Calculated properties

Mg6SeTe5 (space group No. 8) by DFT (PBEsol) -> polycrystalline transverse sound velocity 1.809 km/s, elastic-constant Debye temperature T_D 190.8 K
SeSn3Te2 (space group No. 164) by r2SCAN meta-GGA -> density 6.258 g/cm^3, mean distance to the closest neighbouring atom 3.104 Å, unit cell dimension a 4.424 Å, c-axis lattice parameter 10.81 Å, Sn-site bond length averaged over the 6 nearest neighbours 3.127 Å
CMoSZr (space group No. 187) by DFT (PBE) -> formation energy -0.81 eV/atom
GeN8Si4Ti (space group No. 6) by r2SCAN meta-GGA -> formation energy -1.10 eV/atom
AuBr4Ga, freestanding sheet by DFT (PBE) -> mean distance to the closest neighbouring atom 2.616 Å, vertical distance between the top and bottom atoms 3.198 Å, unit cell dimension a 3.843 Å, b 7.529 Å, Au-site bond length averaged over the 6 nearest neighbours 2.954 Å
Ta2TiMoS8 (space group Pmm2), +1% biaxial strain in the (010) plane by r²SCAN+D3(BJ) -> V/N 19.3 A^3/atom
CN3Nb2Ru2 (space group No. 139), at 10 gigapascals by DFT (PBEsol) -> DOS within ~0.2 eV of E_F 0.606 states/eV per atom
InN3Sc2 (space group No. 164), +1% isotropic strain within the (10-10) plane by DFT (PBEsol) (remark: doubtful) -> conduction-band effective mass 0.51 m0
BrCl3Li4 (space group No. 166), at 2 gigapascals by HSE06 hybrid DFT -> theoretical energy band gap 6.55 eV
Ge2Sn (space group No. 191) by DFT-LDA -> V/N 20.7 A^3/atom
O5Ta2 (space group No. 11), in the V2O5 lattice by CHGNet 0.3.0+D3(BJ) (machine-learned potential) (remark: doubtful: it relaxed to a cell whose proportions differ from the given one's by over 8%) -> lowest zone-centre optic mode frequency (negative when imaginary) 54.59 cm⁻¹
AuP3Zn (space group No. 12), ε_[100] = -3%, uniaxial by SevenNet-0 (machine-learned potential) -> strain energy per atom 3.520 meV/atom, uniaxial tensile stress (negative in compression) -1.919 GPa
InAl2Bi3 (space group P3m1) by DFT (PBEsol) -> isotropic shear modulus μ (Hill approximation) 18.55 GPa, VRH Young's modulus 48.25 GPa, single-crystal elastic constant C11 67.61 GPa, single-crystal elastic constant C12 28.36 GPa, single-crystal elastic constant C13 24.42 GPa, single-crystal elastic constant C33 72.97 GPa
Br2Ni (space group No. 166) by PBE+D3(BJ) -> magnetization M 0.67 μB per atom
cubic BaO3Ti by DFT (PBE) -> isotropic shear modulus μ (Hill approximation) 106.4 GPa, VRH Young's modulus 262.2 GPa, single-crystal elastic constant C11 282.6 GPa, single-crystal elastic constant C12 103.4 GPa, single-crystal elastic constant C44 119.3 GPa; vs lab value: Young's modulus = 120 GPa (cubic, ceramic, above Tc), C11 = 214 GPa (cubic), C12 = 140 GPa (cubic), C44 = 108 GPa (cubic, single crystal, paraelectric phase); BaO3Ti (P4mm): shear modulus = 38 GPa (ceramic, 298 K, about 99% dense, ultrasonic)
6H-SiC (space group P63mc), started as P63mc (form 2) by DFT (PBEsol) -> density 3.204 g/cm^3, mean distance to the closest neighbouring atom 1.889 Å, unit cell dimension a 3.084 Å, c-axis lattice parameter 15.13 Å, shortest Si nearest-neighbor distance 1.888 Å; vs lab value: density = 3.2 g/cm³ (α (6H)), a = 3.08, c = 15.07 Å (moissanite, 6 formula units per cell)
TaSbO5 (space group Pm) by DFT (PBEsol) -> Sb-site bond length averaged over the 6 nearest neighbours 1.984 Å
CoNi4Si10 (space group R-3m), -1% uniaxial strain along [0001] by GFN1-xTB (tight binding) -> V/N 14.6 A^3/atom
C3Si2Sn (space group No. 44) by PET-MAD-S 1.6 (machine-learned potential) -> isotropic shear modulus μ (Hill approximation) 145.7 GPa, VRH Young's modulus 347.4 GPa, Hill-averaged Poisson ratio 0.192, estimated Vickers hardness (empirical correlation) 22.00 GPa, longitudinal acoustic velocity (polycrystalline average) 8.891 km/s, polycrystalline transverse sound velocity 5.489 km/s
K2AuSbCl6 (space group Fm-3m) by LAK -> conduction-band effective mass 0.28 m0
As2GaIn (space group No. 39), ε_[001] = -1.5%, uniaxial by r2SCAN meta-GGA -> V/N 25.3 A^3/atom
GeO10Zr4 (space group No. 139), at 8 gigapascals by DFT (PBEsol) -> V/N 10.2 A^3/atom
AgCuPdSn (space group No. 160), at 9 gigapascals by r2SCAN meta-GGA -> DOS within ~0.2 eV of E_F 0.297 states/eV per atom
Au2KNaO2Rb4 (space group No. 123) by DFT (PBEsol) -> theoretical energy band gap 0.34 eV
F4MgZn (space group No. 113) by HSE06 hybrid DFT -> theoretical lowest direct band-gap energy E_dir 7.472 eV
TiW3Si8 (space group Immm) by BLYP (remark: doubtful: the average over energy may be far from the value at the Fermi level itself, and can even change the other way) -> DOS within ~0.4 eV of E_F 0.263 states/eV per atom
Br3Cl3Ru2 (space group No. 38), ε_[100] = +1%, uniaxial by vdW-DF-C09 -> V/N 22.5 A^3/atom
C5Hf4Zr (space group No. 166) by PET-OMAD-S (machine-learned potential) -> single-crystal elastic constant C44 181.4 GPa, Hill-averaged Poisson ratio 0.216, longitudinal acoustic velocity (polycrystalline average) 6.102 km/s, polycrystalline transverse sound velocity 3.671 km/s, elastic-constant Debye temperature T_D 523.0 K
Ag5CuIn2 (space group No. 25) by PW91 -> V/N 18.5 A^3/atom
tetradymite-type Sb2SeTe2 (space group R-3m), -1.6% biaxial strain in the (0001) plane by vdW-DF-C09 -> strain energy per atom 3.864 meV/atom, average in-plane normal stress (+ tensile, − compressive) -1.298 GPa
K2ZrWO6 (space group P4/mmm), +1.5% shear strain between [110] and [001] by r2SCAN meta-GGA -> DOS within ~0.2 eV of E_F 0.088 states/eV per atom, strain energy per atom 0.761 meV/atom, σ_shear 1.211 GPa
Co2Ni2SiGe (space group P3m1), at 2.5 GPa by DFT (PBEsol) -> V/N 10.7 A^3/atom